DFT results

PdNbTi2 (space group #65) by r²SCAN+rVV10 → D(E) averaged from about 0.4 eV below to about 0.4 eV above EF 0.931 states/eV per atom
Zn3Ir6Mo2Cr (space group #65) by DFT (PBEsol) → D(E) averaged from about 0.4 eV below to about 0.4 eV above EF 0.586 states/eV per atom, modulus of rigidity (Hill average) 133.7 GPa, isotropic Young's modulus in the Voigt–Reuss–Hill (VRH) scheme 343.8 GPa, Γ-point frequency of the computational cell's topmost phonon branch 255.3 1/cm, MoIr2Zn–CrIr2Zn mixing energy (P4/mmm endmembers as reference) 8.284 meV/atom, Poisson's ratio (Voigt–Reuss–Hill average) 0.286
Pt6ZrSi4 (space group #187), same cell size and shape as ZrNi6Si4 by AM05 (remark: doubtful: the average over energy may be far from the value at the Fermi level itself, and can even change the other way) → D(E) averaged from about 0.4 eV below to about 0.4 eV above EF 0.333 states/eV per atom
GeSi5C5Sn (space group P3m1), at 20 GPa by GFN1-xTB (tight binding) → D(E) averaged from about 0.4 eV below to about 0.4 eV above EF 0.091 states/eV per atom
HfTi3Zn4 (space group I4/mmm) by r2SCAN meta-GGA → D(E) averaged from about 0.4 eV below to about 0.4 eV above EF 0.872 states/eV per atom, Γ-point frequency of the computational cell's topmost phonon branch 281.4 1/cm
PbSn2GeSe8 (space group #10), +1.5% [100]/[010] shear strain by SCAN+rVV10 → D(E) averaged from about 0.4 eV below to about 0.4 eV above EF 0.500 states/eV per atom
RuMo2Nb3 (space group #123) by HISS → D(E) averaged from about 0.4 eV below to about 0.4 eV above EF 0.443 states/eV per atom
SnTiS2Se2 (space group #44) by MS0 → D(E) averaged from about 0.4 eV below to about 0.4 eV above EF 0.136 states/eV per atom
Al2TiIn3Sb6 (space group #25) by N12 → D(E) averaged from about 0.4 eV below to about 0.4 eV above EF 0.334 states/eV per atom, spin polarization ratio near the Fermi energy 55.06 %, maximum local spin moment 0.720 μB
LiNi2 (space group #164) by DFT-LDA → D(E) averaged from about 0.4 eV below to about 0.4 eV above EF 1.331 states/eV per atom, spin polarization ratio near the Fermi energy -34.96 %, maximum local spin moment 0.352 μB
Ir2ZnZr (space group I4/mmm) by HISS → D(E) averaged from about 0.4 eV below to about 0.4 eV above EF 0.079 states/eV per atom
Cd4Ca4Si3Ge (space group #107) by BEEF-vdW (remark: doubtful) → D(E) averaged from about 0.4 eV below to about 0.4 eV above EF 0.225 states/eV per atom
SnTi2ZrS8 (space group #10), ε_biax = +1.5% in the (001) plane, all other strains zero by GFN1-xTB (tight binding) (remark: doubtful: it relaxed to a cell whose proportions differ from the given one's by over 8%) → D(E) averaged from about 0.4 eV below to about 0.4 eV above EF 0.952 states/eV per atom, elastic strain energy 3.502 meV/atom, average in-plane stress (tensile positive) 1.986 GPa
Fe6Co4NiPt (space group C2/m) by rVV10 → D(E) averaged from about 0.4 eV below to about 0.4 eV above EF 1.019 states/eV per atom, spin polarization ratio near the Fermi energy -57.19 %, maximum local spin moment 2.665 μB
ZrSc2Ba3O9 (space group #164), (11-20) plane strained biaxially by +1.5% by DFT (PBEsol) → D(E) averaged from about 0.4 eV below to about 0.4 eV above EF 0.806 states/eV per atom, elastic strain energy 4.746 meV/atom, average in-plane stress (tensile positive) 3.419 GPa
Ga3Hf4Si5 (space group #8) by HSE06 hybrid DFT → D(E) averaged from about 0.4 eV below to about 0.4 eV above EF 0.270 states/eV per atom
Al3V2 (space group #2) by r2SCAN meta-GGA → D(E) averaged from about 0.4 eV below to about 0.4 eV above EF 0.410 states/eV per atom
In4Pt7Pd (space group #2) by vdW-DF-cx → D(E) averaged from about 0.4 eV below to about 0.4 eV above EF 0.374 states/eV per atom
InAu (space group #129) by DFT (PBEsol) → D(E) averaged from about 0.4 eV below to about 0.4 eV above EF 0.294 states/eV per atom, Γ-point frequency of the computational cell's topmost phonon branch 168.0 1/cm
La6InAgZn4 (space group I4/mmm), -1.2% uniaxial strain along [001] by HSE12 → D(E) averaged from about 0.4 eV below to about 0.4 eV above EF 0.747 states/eV per atom
ZrSc3Ag4Ga4 (space group C2/m) by DFT (PBEsol) → D(E) averaged from about 0.4 eV below to about 0.4 eV above EF 0.665 states/eV per atom, modulus of rigidity (Hill average) 51.81 GPa, isotropic Young's modulus in the Voigt–Reuss–Hill (VRH) scheme 132.5 GPa, Γ-point frequency of the computational cell's topmost phonon branch 254.3 1/cm, ScAgGa–ZrAgGa mixing energy (P63/mmc endmembers as reference) 0.168 meV/atom, Poisson's ratio (Voigt–Reuss–Hill average) 0.279
Mg2SrBaSiGe (space group #44) by DFT (PBEsol) → D(E) averaged from about 0.4 eV below to about 0.4 eV above EF 0.162 states/eV per atom, modulus of rigidity (Hill average) 28.02 GPa, isotropic Young's modulus in the Voigt–Reuss–Hill (VRH) scheme 68.19 GPa, Γ-point frequency of the computational cell's topmost phonon branch 283.8 1/cm, BaSrMg2Si2–BaSrMg2Ge2 mixing energy (P4mm endmembers as reference) 0.075 meV/atom, Poisson's ratio (Voigt–Reuss–Hill average) 0.217
RbFe2As2 (space group I4/mmm) by HSE06 hybrid DFT → D(E) averaged from about 0.4 eV below to about 0.4 eV above EF 0.451 states/eV per atom, spin polarization ratio near the Fermi energy 40.52 %, maximum local spin moment 2.554 μB
Au4Ca4As3P (space group #42) by HISS → D(E) averaged from about 0.4 eV below to about 0.4 eV above EF 0.151 states/eV per atom, CaAuAs–CaAuP mixing energy (P-6m2 endmembers as reference) -0.154 meV/atom
Ca2Ag3In (space group Cm) by GAM → D(E) averaged from about 0.4 eV below to about 0.4 eV above EF 0.538 states/eV per atom
Mo2Ru3RhSi2 (space group I4mm) by r2SCAN meta-GGA → D(E) averaged from about 0.4 eV below to about 0.4 eV above EF 0.451 states/eV per atom, Γ-point frequency of the computational cell's topmost phonon branch 374.6 1/cm
TiZrHfN3 (space group #164) by r²SCAN+D3(BJ) → D(E) averaged from about 0.4 eV below to about 0.4 eV above EF 0.333 states/eV per atom
ZnMnGe (space group #139) by DFT (PBEsol) → D(E) averaged from about 0.4 eV below to about 0.4 eV above EF 0.455 states/eV per atom, spin polarization ratio near the Fermi energy -21.67 %, Γ-point frequency of the computational cell's topmost phonon branch 286.6 1/cm, maximum local spin moment 2.240 μB
TiHfTe6 (space group #6) by HSE06+D3(BJ) → D(E) averaged from about 0.4 eV below to about 0.4 eV above EF 0.213 states/eV per atom, Γ-point frequency of the computational cell's topmost phonon branch 280.0 1/cm, HfTe3–TiTe3 mixing energy (P21/m endmembers as reference) 7.194 meV/atom
ZnGaSnSb3 (space group Imm2) by r²SCAN+SOC (remark: doubtful) → D(E) averaged from about 0.4 eV below to about 0.4 eV above EF 0.064 states/eV per atom
Al3V2Nb (space group #12) by r²SCAN+SOC → D(E) averaged from about 0.4 eV below to about 0.4 eV above EF 0.616 states/eV per atom, VAl–NbAl mixing energy (Cmmm endmembers as reference) 5.163 meV/atom
Y2IrAgC (space group P4/mmm) by vdW-DF-cx → D(E) averaged from about 0.4 eV below to about 0.4 eV above EF 0.370 states/eV per atom